Computed values

| formula | symmetry | case | method | remark | energy relative to the Pmn21 order [meV/atom] |
|---|---|---|---|---|---|
| Mg2TiSiN4 | Pmc21 | - | hybrid DFT (HSE06) | - | -12.58 |
| Pb₃SnS₄ | #123 | Pm-3m order | hybrid DFT (HSE06) | doubtful: it includes the strain energy of another functional's geometry | 14.15 |
| PdPtB | #8 | - | HISS | doubtful: it includes the strain energy of another functional's geometry | -1.397 |
| ordered ZnS₀.₂₅Se₀.₇₅ | #7 | - | hybrid DFT (HSE06) | - | 1.758 |
| SnSSe | #36 | - | DFT (r2SCAN) | doubtful: it includes the strain energy of another functional's geometry | 9.907 |
| Mg2GaSbN4 | Pm | - | PET-MAD-S 1.6 (machine-learned potential) | - | 66.97 |
| RuPN | Pmn21 | Pm order | N12 | doubtful: it includes the strain energy of another functional's geometry | -6.850 |
| ordered CdS₀.₇₅Se₀.₂₅ | #6 | - | Stillinger-Weber (force field) | - | 1.693 |